Simulation summary

[DFT-PBEsol] ordered Hf0.5Ti0.5Ge2 [C2/m], (110) surface plane, film 11.8 angstroms in thickness: nearest-neighbor distance averaged over all atoms = 2.683 Å, slab thickness between the outermost nuclei = 10.56 Å, separation of the closest pair of atoms = 2.528 Å